DFT results

crystal  case  theory  remark  log10(k_1/s⁻¹), forward step, T = 200 °C  log10(k_1/s⁻¹), forward step, T = 300 °C  log10(k_1/s⁻¹), forward step, T = 400 °C
Rh(acac)(CO)2* → Rh(acac)(CO)* + CO* on Rh(211) with 5.6 CH3 nm⁻² preadsorbed  1.78 nm² cell, acac: acetylacetonate  harmonic transition-state theory on RPBE//rev-vdW-DF2  may be too fast, as any rise to the separated fragments isn't counted; the reactant is unbound in this method, so this means little  13.0  13.1  13.1